Computed values

Calculations on the gas-phase abstraction Ru(C6H6)(chd) + Br → Ru(cyclo[CH2CHCHCHCHCH])(C6H6) + HBr (chd: 1,3-cyclohexadiene) with PBE0-D3(BJ)//ωB97X-D3(BJ) (remark: the same calculation in ωB97M-V missed its lab check on transition metals' reaction enthalpies) yield a ΔH_rxn at 298 K of -10.0 kJ/mol.
With r2SCAN with semicore states, we obtain for an O atom (bonded to 3 Ga at 1.85 to 1.91 Å) in indium gallium oxide (amorphous, 1 In per 2 Ga) (defect-free, quenched sample 7) (remark: such values missed their lab check; a learned potential made the glass) an electric quadrupole coupling constant C_Q of the O-17 nucleus of 5.61 MHz.
Calculations on the aqueous cleavage of the Si-O bond of Si(OH)3-OGe(OH)3 (a cluster model of SiGe's oxide) by H3PO4 with H3O⁺ (3 further explicit waters, etchant at 1 mol/L, its parts already together, associative path) with LC-ωPBE-D3(BJ)/SMD//B3LYP-D4 (remark: this method missed its lab check; in ωB97M-V/SMD it lies below a neighboring minimum, so is no barrier from that side) yield a Gibbs free energy of the first transition state (Si-O bond formation) relative to the separated reactants at 25 °C of 47.5 kJ/mol and a relative Gibbs energy of TS3 (Si-O scission, 25 °C, separated reactants = 0) of 57.0 kJ/mol.
Calculations on a surface O atom (bonded to H and 2 Zr, and to Al of the adsorbate; 0.1 Å above the adsorbate-free surface's top heavy atom) beside the adsorbed product of the step O-H* + AlMe2Cl → O-AlMeCl* + CH4 on ZrO2(001) (monoclinic, hydroxylated, bridging OH at 7.5 nm⁻²) (coverage 0.93 per nm²) with HSE06 ΔSCF on r2SCAN+rVV10 geometries (remark: its lab check passed, but had no case like this; the product may have lower forms) yield a binding energy E_b of the oxygen 1s level with respect to the vacuum level of the surface without adsorbates (calibrated to one measured line) of 537.18 eV and an O 1s core-level shift with respect to the substrate line of 2.13 eV.
Calculations on thermal atomic layer deposition of RuAl from Ru3(CO)12, followed by AlCl3 and then H2, on the Al-terminated RuAl(100) surface (doses: 10 Pa for 2 s then 100 Pa for 10 s then 100 Pa for 10 s, with 5 s purges) with a mean-field microkinetic model on r2SCAN+rVV10//rev-vdW-DF2 (worse than guessing on published processes) (remark: this model missed its lab check; growth from the precursor alone may be false; the model has no sink for the precursor's carbon, so any that stays limits growth; no growth of RuAl, with solid Al2O3 favoured; that may be false, as this functional puts deposition too far uphill) yield a net Al gain per ALD cycle at a substrate temperature of 300 °C of 0.00 atoms/nm² and a net Ru gain per ALD cycle at a substrate temperature of 300 °C of 0.00 atoms/nm².
Calculations on the gas-phase dissociation Sc(OH)(OEt)2 → Sc(OH)(OEt) + OEt with PBE0-D3(BJ)//ωB97X-D3(BJ) (remark: not checked against measurements; a structure keeps a stray imaginary mode) yield a bond dissociation energy at 0 K of 4.65 eV.
Calculations on wurtzite ZnO with cerium substituted on 4.17% of cation sites and a compensating cation-vacancy concentration of 4.17% of cation sites (stress-free, one quasi-random Zn44Ce2O48 cell) with r2SCAN+rVV10 yield a density of 5.795 g/cm^3, an effective polar-mode frequency perpendicular to the c-axis of 353 cm⁻¹ and an effective polar phonon frequency for E ∥ c of 350 cm⁻¹.
With HSE, we obtain for Al_Hf-N_O in HfZrO4 [No. 7] (polar orthorhombic phase, Hf and Zr in alternate (001) planes, charge +1, spin 1/2, on the O site with 2 Hf and 1 Zr at a mean 2.11 Å, about C1 symmetry, nucleus: N with 1 O at 1.40 Å, 1 Al at 1.93 Å and 1 Zr at 2.36 Å, part of the defect and with the most spin) a N_p↑ − N_p↓ in the atom's PAW sphere of 0.547 electrons.
Calculations on Zn_Ga-H_i in monoclinic Ga2O3 (in its lowest form at each charge) with HSE (remark: not checked against measurements) yield a relaxation volume (charge state +1, electron reservoir at the VBM) of 6.8 Å^3 and an Ω_rel for q = +1 with E_F at the conduction-band minimum of 14.2 Å^3.
With HSE06//r2SCAN+rVV10, we obtain for the reaction HCl(g) → HCl(surface, split or whole) on HCl/Ge(100) at a coverage of 6.3 HCl per nm², starting from the clean p(2×2) buckled-dimer surface (1.28 nm² cell) (remark: r2SCAN+rVV10 missed its lab check on metals; a rebuilt layer, which a real surface needn't reach) an average ΔE of reaction over the coverage range from 4.7 per nm² to the present coverage of -0.30 eV.
Calculations on a gallium vacancy near the interface of Al2SiO5 with the (0001) surface of GaN (0.8 Å into the GaN from interface 1, the Ga face, (0001), of GaN against Al2SiO5, at a site bonded to 3 N + 1 O) with HSE (remark: one site in one model; a broken-symmetry spin state; this method missed its lab check) yield a Fermi contact coupling of 14N at the atom carrying the most spin, charge state 0 of 33.5 MHz.
With r2SCAN ΔSCF, we obtain for an In atom (with a share of the trapped electrons; neighbours O at 2.12, 2.19, 2.24 and 2.30 Å; nearest metal Zn at 2.99 Å; 5.56 Å from the defect) at interstitial H (charge -1; as a hydroxyl; nearest metals In at 2.4 Å, Ga at 2.5 Å, In at 2.5 Å, In at 2.6 Å and Zn at 2.7 Å) in amorphous indium gallium zinc oxide with an atomic ratio of In:Ga:Zn = 4:1:1 (remark: not checked against measurements; a learned potential made the glass; it may ionize in a larger cell; metals trap two of the electrons, and in HSE06 such forms are almost never as stable as charge +1; includes a lasting rearrangement of the glass; without the cell's charged background, about 0.2 eV higher per unit of positive charge) a ΔBE(In 3d) relative to the In mean in the defect-free film of -0.72 eV.
Calculations on a C atom (bonded to 2 H and 2 C) of intact adsorbed (3-dimethylaminopropyl)dimethylindium on uncovered (111) face of copper (coverage 1.14 per nm²) with PBEsol ΔSCF on r2SCAN+rVV10 geometries (remark: its lab check passed, but had no case like this; partly dissociated, with a bond stretched by over 18%; at best metastable, as a reacted form is lower) yield a C 1s core-level binding energy relative to E_F (calibrated against one experimental peak) of 284.25 eV.
With r²SCAN, we obtain for TiB2 [No. 191] (AlB2-type structure, in shear on (10-10) along [-12-10], other stresses relaxed) a volumetric strain at a shear strain of 21% of 3.2 %, a volumetric strain at a shear strain of 24.5% of 4.4 %, a volumetric strain at a shear strain of 28% of 5.9 %, a volumetric strain at a shear strain of 29.8% of 7.0 %, a volumetric strain at a shear strain of 30.6% of 7.6 % and a volumetric strain at a shear strain of 31.5% of 8.4 %.
Calculations on the gas-phase dissociative ionization e⁻ + NiH(iPr-amd) → NiH + iPr-amd⁺ (rearranged) + 2 e⁻ (iPr-amd: N,N'-diisopropylacetamidinato) with B2GP-PLYP-D3(BJ)//ωB97X-D3(BJ) (remark: not checked against measurements; spin-contaminated) yield a thermodynamic threshold (T = 0 K) of 8.94 eV.
With HSE, we obtain for Sc_Si in 4H-SiC [No. 186] (4H polytype, charge 0, spin 1/2, on the quasi-cubic site of Si, about Cs symmetry, nucleus: C with 4 Si at 1.87 to 1.90 Å, 2.82 Å from the atom with the most spin, mean of 2 alike) a principal ¹³C hyperfine coupling constant of smallest magnitude of 4.08 MHz, an intermediate-magnitude principal value of the ¹³C hyperfine tensor of 4.23 MHz, a principal ¹³C hyperfine coupling constant of largest magnitude of 27.4 MHz and a core-polarization contribution to the ¹³C isotropic hyperfine coupling constant of -8.48 MHz.
Calculations on the reactant complex of the gas-phase oxygen transfer Ru(CO)3 + N2O → RuO(CO)3 + N2 (singlet) with ωB97X-D3(BJ) yield a N–O distance (bond broken in the reaction) of 1.17 angstrom, a Mayer bond order (MBO) of the N–O bond cleaved during the reaction of 1.88, a d(Ru–O) for the bond formed by the reaction of 4.40 angstrom and a Mayer bond order of the Ru–O bond formed in the reaction of 0.00.
With r2SCAN with semicore states, we obtain for a Zn atom (bonded to 4 O at 1.90 to 2.09 Å) (the higher in coupling of 2 such) in amorphous Ga-Zn oxide (Ga:Zn = 1:5) (defect-free, quenched sample 5) (remark: such values missed their lab check; a learned potential made the glass) a zinc-67 quadrupolar coupling C_Q of -18.7 MHz.
With RPBE on rescaled r2SCAN geometries, we obtain for an isolated 3.15 nm thick (100) slab of OsAl [No. 221] (21 atomic layers, both faces Al-terminated, 300 K, current along [010]) (remark: not checked against measurements) a ballistic conductance per unit width for a Fermi level shift of -0.2 eV of 50.7 G₀/nm, a ballistic conductance per unit width for a Fermi level shift of -0.1 eV of 47.4 G₀/nm, a ballistic conductance per unit width for a Fermi level shift of +0.1 eV of 41.0 G₀/nm and a ballistic conductance per unit width for a Fermi level shift of +0.2 eV of 36.5 G₀/nm.
With r²SCAN, we obtain for O at a vacancy trap on the N sublattice of NbN [No. 187] (O next to 6 Nb and 2 N) a closest O-Nb contact of 2.27 angstrom, a closest O-N contact of 2.90 angstrom and an O offset from the closest perfect-lattice N position (a vacancy) of 0.00 angstrom.
With r²SCAN, we obtain for an O atom (bonded to 4 Zn; 2.79 Å from the defect) at an O vacancy holding two H (charge 0; as two H on metals; the missing O was bonded to 2 In and 2 Zn; nearest metals Zn at 1.9 Å, In at 2.2 Å, In at 2.5 Å, Zn at 2.7 Å and Zn at 3.6 Å) in indium zinc oxide (amorphous, 1 In per 5 Zn) (remark: such values missed their lab check; a learned potential made the glass) an electric quadrupole coupling constant C_Q of the O-17 nucleus of 3.66 MHz and a η_Q of 0.81.
Calculations on gaseous Hf(CH3CH(CH3)O)3(N(SiH3)2) with ωB97X-D3(BJ) yield a magnitude of the dipole moment of 2.04 D.
With r2SCAN+rVV10, we obtain for Pt_3/m-HfO2(-111) with 2.3 terminal OH/nm² and 2.3 bridging OH/nm² (lowest form found, unreacted with the surface) (remark: this method missed its lab check) a per-atom dissociation energy of the supported cluster into isolated adatoms of 0.20 eV, a formation energy per metal atom (reference: bulk metal) of 2.03 eV and a per-atom atomization energy of the supported cluster, to free atoms and the bare surface of 4.08 eV.
With r²SCAN, we obtain for diffusion of interstitial Cl in Hf [No. 194] (at the highest saddle for diffusion in three dimensions, Cl next to 6 Hf) (remark: rough, from a coarse k-mesh) a relaxation volume ΔV_rel of 20.2 Å^3.